With r2SCAN, we obtain for a (010)-oriented Rh5Sr2B4 surface (space group #69) a surface energy of 1.38 J/m2.

Calculations on a (11-23)-oriented HfLi2TeO6 surface (space group #146) with r2SCAN yield a surface energy of 1.54 J/m2.

With r2SCAN, we obtain for a (111)-oriented Pt3LaSi surface (space group #99) a surface energy of 1.16 J/m2.

Calculations on the (210) surface of MgFeO(BO3) (space group Pnma) with r2SCAN+U yield a surface energy of 0.87 J/m2.

With r2SCAN+rVV10, we obtain for a (101)-oriented B10F12 surface (space group #88) a surface energy of 0.13 J/m2.

Calculations on a (10-17)-oriented ThBaN2 surface (space group #166) with r2SCAN yield a surface energy of 0.64 J/m2.

With r2SCAN+rVV10, we obtain for a (010)-oriented ZnCd2Se3 surface (space group #36) a surface energy of 0.45 J/m2.

Calculations on a (210)-oriented Cd2Ge2Sb3P surface (space group #5) with r2SCAN+rVV10 yield a surface energy of 0.63 J/m2.

With r2SCAN, we obtain for the (211) surface of Hf2N (space group P42/mnm) a surface energy of 2.43 J/m2.

With r2SCAN+rVV10, we obtain for a (011)-oriented α-cadmium diphosphide surface (remark: may be polar) a surface energy of 0.80 J/m2.

With r2SCAN+rVV10, we obtain for a (10-1)-oriented titanium tritelluride surface (space group #11) a surface energy of 0.25 J/m2.

Calculations on the (11-20) surface of Mn2Co3Si (space group P63/mmc) with r2SCAN yield a surface energy of 2.13 J/m2.

Calculations on a (001)-oriented Ni2Mg2H5 surface (space group #123) (nonmagnetic calculation) with r2SCAN yield a surface energy of 1.03 J/m2.

Calculations on a (101)-oriented BaK2F4 surface (space group #141) with r2SCAN yield a surface energy of 0.43 J/m2.

With r2SCAN, we obtain for a (102)-oriented CaSr2O3 surface (space group #70) a surface energy of 0.82 J/m2.

Calculations on a (113)-oriented Sn4Ni15Zr surface (space group #123) (nonmagnetic calculation) with r2SCAN yield a surface energy of 1.84 J/m2.